Calculated properties

non-crystalline Ga-Zn oxide of metal composition Ga:Zn = 2:1, Zn atom (bonded to 3 O; to 4 O without the defect; 2.57 Å from the defect) at an O vacancy (charge 0; the missing O was bonded to 2 Ga and 2 Zn; nearest metals Ga at 1.6 Å, Ga at 1.8 Å, Zn at 2.5 Å, Zn at 2.6 Å and Zn at 2.8 Å) | HSE06 on r²SCAN geometries (remark: such values missed their lab check; a learned potential made the glass) | ⁶⁷Zn quadrupolar coupling constant C_Q 54.9 MHz
the aqueous oxidation of the Ge-Si bond of Ge(SiH3)3-SiH3 (a cluster model of SiGe) by H2O2 with HF, 3 further explicit waters, etchant at 1 mol/L, its parts already together, multistep oxidation | LC-ωPBE-D3(BJ)/SMD//B3LYP-D4 (remark: this method missed its lab check; the change with temperature is unreliable; ωB97M-V's barriers for Ge and SiGe are far above those from measured etch rates) | log10 of the pseudo-first-order Eyring rate constant per bond in s⁻¹ at 80 °C and 1 mol/L preassociated etchant -8.6
Ir(CH2CHCH2)3(ads) → Ir(CH2CHCH2)2(CH2CHCH)(ads) + H(ads) on Ir(111) at an O precoverage of 5.0 nm⁻², cell cross-section 1.61 nm^2 | harmonic transition-state theory on optB88-vdW//rev-vdW-DF2 (remark: the same calculation in rev-vdW-DF2 missed its lab check on clean surfaces' barriers; the barrier may be far too high, as the top wasn't joined to the reactant; the barrier may be too low, as DFT didn't follow the whole path; no saddle, as the path falls straight to the products; may be too fast, as any rise to the separated fragments isn't counted) | base-10 logarithm of the forward reaction rate constant in s⁻¹ at 200 °C 9.2 | base-10 logarithm of the forward reaction rate constant in s⁻¹ at 300 °C 9.8 | base-10 logarithm of the forward reaction rate constant in s⁻¹ at 400 °C 10.2
cubic IrAl [Pm-3m], free-standing 5.08 nm thick (110) film, decomposed using atomic-sphere projections, conduction along [001] at 300 K, film of 24 atomic planes | r²SCAN | surface-state fraction G_SS/G of the ballistic conductance (states over 75% localised within 5 Å of the surface) 19 %
TaN [P-62m], Ni migration by the interstitial mechanism | HSE06 on r²SCAN geometries (remark: not checked against measurements; a hybrid on so coarse a k-mesh is unreliable in a metal) | E_m along [001] 1.79 eV
amorphous In2O3, H atom (neighbours In at 1.84 Å (which has 4 O), In at 2.18 Å (5 O); nearest O at 2.68 and 2.69 Å) at an O vacancy with one H 2.5 Å away (charge -1; as H on metal; the missing O was bonded to 3 In; the metals nearest to the vacant site are In at 1.7 Å, In at 2.0 Å, In at 2.5 Å, In at 3.3 Å and In at 4.0 Å) | HSE06 on r²SCAN geometries (remark: such values missed their lab check, which had only other elements; a learned potential made the glass; it may ionize in a larger cell; metals trap two of the electrons, and in HSE06 such forms are almost never as stable as charge +1) | C_Q(²H) 0.038 MHz | electric field gradient asymmetry parameter 0.48
pristine Mo(110), O atom (bonded to C; one of 3 alike) of intact adsorbed Cr(CO)6, adsorption density 0.89 nm⁻² | r²SCAN on r²SCAN+rVV10 geometries | ground-state QTAIM charge of O -1.14 e | spread of the O 1s initial-state shifts across like atoms (highest minus lowest) 0.05 eV
hexagonal Ti [P6_3/mmc], free-standing 0.87 nm diameter [2-1-10] nanowire, periodic cell containing 10 atoms | r²SCAN (remark: magnetic here, unlike the bulk, perhaps spuriously) | average bond length change upon relaxation from the ideal cut -2.6 % | maximum transverse internuclear separation d_max in the wire 7.8 Å
zircon-type ZrSiO4, F_O–N_O center, charge -1, spin 1/2, about Cs symmetry, nucleus: O with 1 Si at 1.62 Å and 2 Zr at 2.14 to 2.27 Å, 2.27 Å from the atom with the most spin | DD-PBE0 on HSE06 geometries (remark: this charge is never the stable one) | isotropic hyperfine interaction with the oxygen-17 nucleus 1.41 MHz | A_dip(¹⁷O) (A∥ = A_iso + 2A_dip) -0.76 MHz | nuclear quadrupole coupling constant of ¹⁷O -3.23 MHz | local spin population from Voronoi analysis 0.010 electrons
antipolar orthorhombic Pbca HfO2 with a lanthanum cation fraction of 6.25% and a compensating oxygen-vacancy concentration of 1.56% of O sites, coherent with the (111) plane of the polar phase at +1% biaxial strain, in its own most stable orientation, one SQS supercell (Hf30La2O63) | GGA-PBEsol (remark: not checked against measurements) | shortest edge length of the pseudo-cubic unit cell 5.045 Å | pseudocubic lattice parameter b_pc, with a_pc ≤ b_pc ≤ c_pc 5.103 Å | max(a_pc, b_pc, c_pc) 5.268 Å
(111)-oriented germanium in which every top surface atom carries one H atom, etch step (*Ge)GeF3 + HCl(g) → *GeH + GeClF3(g) (HCl breaking the last Ge-Ge back bond; once the site has reacted with 2 HF), supercell cross-section 1.25 nm² | r²SCAN+rVV10 (remark: this method missed its lab check on barriers) | activation energy from the adsorbed state 1.79 eV | saddle-point energy relative to the separated-reactant asymptote 1.47 eV
Cl/CoSi2(111) (Si-Co-Si trilayer termination) at 12.8 Cl nm⁻², from the clean surface, reaction 1/2 Cl2(g) → Cl(surface), 1.10 nm^2 surface supercell | rev-vdW-DF2//r²SCAN+rVV10 (remark: not checked against measurements; a rebuilt layer, which a real surface needn't reach) | avg. reaction energy, zero to current coverage -1.70 eV | mean energy of reaction for raising the coverage from 8.2 per nm² to this value -1.01 eV